Calculations on Pd2CuSn4 (space group R-3m) with vdW-DF3-opt1 (remark: doubtful: it includes the strain energy of another functional's geometry) yield a formation energy of -0.31 eV atom⁻¹. With PET-OMat-S (machine-learned potential), we obtain for ScTe3 (space group #63) (remark: doubtful: it includes the strain energy of another functional's geometry) a formation energy of -0.69 eV atom⁻¹.